Simulation summary

Crystal	Case	Functional	Remark	0 K formation energy E_f relative to bulk rutile (P42/mnm) and H2O(g) [meV per cation]	Relative energy of the corresponding bulk phase (bulk rutile, P42/mnm, taken as zero) [meV per cation]
a free-standing (101) film of 4 cation layers cut from anatase (I41/amd) TiO2	2×1 cell, with 2 H2O taken up on each face per 39 Å² cell	r2SCAN on r2SCAN+rVV10 geometries	not checked against measurements; these methods wrongly put other TiO2 phases below rutile	-57.6	-42.5